HSE06 run on tetragonal O4SnZn2 [P4_122, #91], Se replacing O, occupying Wyckoff position 8d, a site with 3 Zn and 1 Sn contacts averaging 2.04 Å (remark: a further charge may be stable) finished: highest stable charge = 4 e, lowest stable charge = 0.00 e